Computed values

Within HSE06, ZnCd3S4 in #215 (remark: doubtful: it includes the strain energy of another functional's geometry) is found to have an energy of mixing ΔE_mix (reference states: ZnS and CdS, both in space group F-43m) of 10.61 meV atom⁻¹. Within MACE-MPA-0 (machine-learned potential), BaPtBiO6 in P312 (-0.5% uniaxial strain along [11-20]) is found to have an energy difference ΔE with respect to the unstrained lattice of 0.107 meV atom⁻¹ and a uniaxial stress (tension positive) of -0.395 GPa.